Simulation summary

compound, symmetry, case, theory, remark, result
MnZnPCl, R3m, "sheet, 2 layers", PBE+D3(BJ), not the ground state, mean distance to the nearest neighbour 2.355 Å; height between the outermost atoms 10.03 Å; mean spacing of the layers 6.581 Å
orthorhombic CoNiSi2, Pmc2_1, "(010) face, 17.5 Å film", PBE, -, mean distance to the nearest neighbour 2.264 Å; distance between the film's outermost nuclei 16.49 Å; shortest distance between two atoms 2.213 Å
La4N2S3, Pnnm, "(100) surface, 13.6 Å film", PBE, -, mean distance to the nearest neighbour 2.501 Å; shortest distance between two atoms 2.252 Å
hexagonal BN, P-6m2, "nanosheet, 1 layer", rev-vdW-DF2, -, mean distance to the nearest neighbour 1.450 Å; height between the outermost atoms 0.000 Å; lattice constant a 2.512 Å
monoclinic HfS2Se2Sn, P2/m, "nanosheet, 2 layers", PBE+D3(BJ), -, mean distance to the nearest neighbour 2.599 Å; height between the outermost atoms 9.330 Å; mean spacing of the layers 6.042 Å
orthorhombic MoSe4W, Pmma, "nanosheet, 2 layers", PBE+D3(BJ), -, mean distance to the nearest neighbour 2.531 Å; height between the outermost atoms 9.751 Å; mean spacing of the layers 6.391 Å
InGaO3, R-3, "(0001) surface, 14.1 Å film", PBEsol, -, mean distance to the nearest neighbour 1.988 Å; distance between the film's outermost nuclei 12.03 Å; shortest distance between two atoms 1.919 Å
HfSnS4, C2/m, "sheet, 3 layers", PBE+D3(BJ), -, mean distance to the nearest neighbour 2.548 Å; height between the outermost atoms 14.60 Å; mean spacing of the layers 5.828 Å